DFT results

GAM gives Cr2Ga (I4/mmm) a minimum optical phonon frequency ω_min at the Γ point (imaginary modes negative) of 243.7 cm-1.

rVV10 predicts that sulfur dioxide (P2_12_12_1) (applied [001]–[010] shear of +1.5%) has a minimum optical phonon frequency ω_min at the Γ point (imaginary modes negative) of 58.62 cm-1.

PET-OMat-S+D3(BJ) (machine-learned potential) predicts that titanium dibromide (R3m) (same cell size and shape as TiCl2) has a minimum optical phonon frequency ω_min at the Γ point (imaginary modes negative) of 139.1 cm-1.

PBEsol predicts that LaCoRh (Imma) (same cell size and shape as LaIrRh) has a minimum optical phonon frequency ω_min at the Γ point (imaginary modes negative) of 44.69 cm-1.